Simulation summary

Ag-Sn compound AgSn2 [Fm-3m], (1 1 1) surface plane, 15.7 Å thick film by optB86b-vdW -> E_vac − EF 4.3 eV
Th2Al, (101) film, about 9 Å thick by DFT-r2SCAN -> E_vac − EF 3.2 eV